Calculated properties

Compound, Space group, Theory, Formation enthalpy [eV atom⁻¹]
ZrNi15Zn4, P4/mmm, r²SCAN, -0.16
CeNp5S6, C2/m, r²SCAN, -2.10
LiMgPS4, I-4, r²SCAN, -0.98
Na2La2PaSe6, C2/m, r2SCAN+rVV10, -1.88
ordered Rb0.5K1.5OsO3, P-3, r²SCAN, -1.43
Ca2B8O15, P-1, r²SCAN, -2.62
BaSrMgAsP, Cmc2_1, r2SCAN+rVV10, -1.23
Ti3Ni12Sn, P4/mmm, r²SCAN, -0.38
Rh5Zn2InB2, P4/mbm, r²SCAN, -0.40
Rb3MoH7, Fmm2, r²SCAN, -0.21
Co4IrGa5, P4/mmm, r²SCAN, -0.24
BaCuCrTe3, Cmcm, r2SCAN+rVV10, -0.88
BiNiV2O8, P-3m1, r2SCAN+U, -1.79
Ca2YRhO6, P2_1/c, r²SCAN, -2.54
Ba2ZnGa4Si3, P-4m2, r²SCAN, -0.33
K3Zn2SnF9, P-3m1, r²SCAN, -2.72